Computed values

r²SCAN predicts that triclinic barium tungsten nitride BaWN3 [P1] has an effective electron mass at 3° to the a direction of 0.61 m_0, an electron m* at 9° relative to [011] of 2.4 m_0 and an electron m* at 11° relative to [01−1] of 28 m_0.
r²SCAN gives monoclinic rubidium sodium fluoride Rb5NaF6 [C2/m] an electron effective mass along b of 0.51 m_0 and an electron effective mass perpendicular to that direction of 0.50 m_0.
r2SCAN+U gives orthorhombic manganese niobium vanadium oxide MnNbVO6 [Pca2_1] an electron effective mass along the a axis of 2.6 m_0 and an electron effective mass along [001] of 2.9 m_0.
r2SCAN+rVV10 predicts that hexagonal sodium barium arsenide NaBaAs [P-62m] has an ab-plane effective electron mass of 0.45 m_0 and an electron effective mass along [001] of 0.24 m_0.
r²SCAN predicts that Na2MnRh2S6 [C2/m] has an electron effective mass along b of 1.8 m_0, an effective electron mass at 6° to the a direction of 4.5 m_0 and an effective electron mass at 6° to the ab-plane normal of 5.6 m_0.
r2SCAN+rVV10 predicts that orthorhombic lead technetium oxide Pb3TcO6 [Cmc2_1] has an electron effective mass along [001] of 1.2 m_0, an electron effective mass along the a axis of 5.7 m_0 and an electron effective mass along b of 7.7 m_0.
r2SCAN+rVV10 predicts that monoclinic rubidium neptunium chloride RbNpCl4 [C2/c] has an electron effective mass along [001] of 0.19 m_0, an electron effective mass m* parallel to the reciprocal axis a* of 8.7 m_0 and an electron effective mass along b of 9.8 m_0.
r²SCAN predicts that orthorhombic rubidium sodium rhenium hydride RbNaReH9 [Pnma] has an electron effective mass along b of 2.0 m_0, an electron effective mass along [001] of 5.2 m_0 and an electron effective mass along the a axis of 9.9 m_0.